DFT results

According to GGA-PBEsol, CaPr2Cu4P4 [P-3m1, no. 164] has a fully quasi-harmonic average linear thermal expansivity at 300 K using the PBEsol functional of 12.2 ×10⁻⁶ K⁻¹ and a PBEsol percentage of the other modes' thermal expansion cancelled at 300 K by phonons that stiffen on expansion of 0.0 %.
According to PBEsol, fully quasi-harmonic, MnP-type tungsten phosphide [Pnma, no. 62] has a fully quasi-harmonic average linear thermal expansivity at 300 K using the PBEsol functional of 6.6 ×10⁻⁶ K⁻¹.